Crystal & Symmetry & Case & experiment & Theory & Remark & Result \\
\hline
P4Zn & P41212 & ε_[100] = -1.2%, uniaxial & - & DFT-PBEsol & - & hole eff. mass (directional harmonic avg.) 0.542 m_e; energy difference ΔE with respect to the unstrained lattice 0.769 meV per atom; uniaxial tensile stress (negative in compression) -1.074 GPa \\
GaS & - & sheet & - & MS2 & - & hole eff. mass (directional harmonic avg.) 3.630 m_e \\
Ge4Se3S & P-1 & - & - & rev-vdW-DF2 & - & hole eff. mass (directional harmonic avg.) 0.400 m_e; total energy with respect to the Pm-ordered phase -0.556 meV per atom \\
CSi & P-6m2 & ε_[1-100] = -1%, uniaxial & unstrained CSi (4H, P63mc): hole mass 1 m_e (300 K) & LAK & doubtful & hole eff. mass (directional harmonic avg.) 0.816 m_e \\
W3MoO12 & Pmm2 & +2.4% uniaxial strain along [010] & - & DFT-PBE & doubtful & hole eff. mass (directional harmonic avg.) 1.694 m_e \\
Ge3Hf3N8 & P-6 & - & - & DFT-r2SCAN & - & hole eff. mass (directional harmonic avg.) 1.374 m_e \\